Calculated properties

* BCo2Ga (space group Amm2): r2SCAN meta-GGA net magnetic moment 0.00 μB/atom
* Ti3W5Ir2 (space group P4/mmm): r2SCAN meta-GGA density 15.53 g/cm³, energy above competing phases 22 meV/atom, cohesive energy 7.24 eV/atom, states at Fermi level 0.54 per eV per atom
* Cl2Pb3Se2 (space group C2/m): r2SCAN+rVV10 density 6.62 g/cm³, energy above competing phases 71 meV/atom, cohesive energy 3.42 eV/atom
* Ca2F12Li2NdY(100) slab (space group Pc): r2SCAN meta-GGA surface energy 0.70 J/m2
* AuGaHfS4 (space group Imma): r2SCAN+rVV10 density 6.54 g/cm³, cohesive energy 4.54 eV/atom, states at Fermi level 0.372 per eV per atom
* Co2Be (space group Pnma), (210) surface: r2SCAN meta-GGA work function 5.02 eV
* Ba2Mg3O5 (space group Pmmn): r2SCAN meta-GGA density 5.08 g/cm³, energy above competing phases 42 meV/atom, cohesive energy 5.19 eV/atom
* AlGa3Ge4Li4 (space group P-4m2): r2SCAN meta-GGA volume 17.6 Å³/atom
* O6SiSn2 (space group P6_322): r2SCAN+rVV10 net magnetic moment 0.00 μB/atom
* AgNSZr (space group Pmn2_1): r2SCAN meta-GGA net magnetic moment 0.00 μB/atom
* CoCr2Sc (space group Pmma): r2SCAN meta-GGA density 6.04 g/cm³, energy above competing phases 34 meV/atom, cohesive energy 4.05 eV/atom, states at Fermi level 0.23 per eV per atom
* YFe2Al2C (space group P4/mmm): GGA-PBEsol bulk modulus 162 GPa
* FeTa4W (space group P-3m1): r2SCAN meta-GGA formation energy 0.09 eV/atom
* RbSbZn (space group P6_3/mmc): r2SCAN+rVV10 shear modulus 21 GPa, Young's modulus 51 GPa
* Cs6Ge6MgSi2 (space group Pbca): HSE06 hybrid DFT theoretical band gap 2.11 eV
* CrCu3W2 (space group P4mm): r2SCAN meta-GGA formation energy 0.07 eV/atom
* SbTe3V4 (space group P6_3/mmc): DFT-LDA twist of the spin spiral, by the generalised Bloch theorem 0 ° per nm
* O5Pb2Zr (space group P2_12_12_1): r2SCAN+rVV10 volume 14.2 Å³/atom
* Nb2Si (space group I4/mcm): r2SCAN meta-GGA density 7.26 g/cm³, energy above competing phases 25 meV/atom, cohesive energy 6.47 eV/atom, states at Fermi level 0.60 per eV per atom
* Co3MnSi2V2 (space group Pn-3m): r2SCAN meta-GGA net magnetic moment 0.50 μB/atom
* BeGe2Sb4Zn (space group I-42m): r2SCAN meta-GGA density 5.47 g/cm³, energy above competing phases 26 meV/atom, cohesive energy 2.92 eV/atom, states at Fermi level 0.05 per eV per atom
* Ga2N4W (space group P4_122): r2SCAN meta-GGA formation energy -0.30 eV/atom
* B2Co3 (space group Pnnm): GGA-PBEsol theoretical band gap 0.00 eV
* B2As (space group Fddd): r2SCAN+rVV10 formation energy -0.15 eV/atom